{"compound": "a-InGaZnO4 (cooling rate 3 K/ps)", "system": "O atom (bonded to 2 In and 1 Zn; 2.64 Å from the defect) at interstitial H (charge +1; as a hydroxyl; nearest metals Ga at 2.5 Å, Zn at 2.7 Å, Zn at 2.7 Å, In at 2.8 Å and Zn at 2.8 Å)", "method": "LAK on r²SCAN geometries", "remark": "such values missed their lab check; a learned potential made the glass", "NQCC C_Q for ¹⁷O [MHz]": 4.27}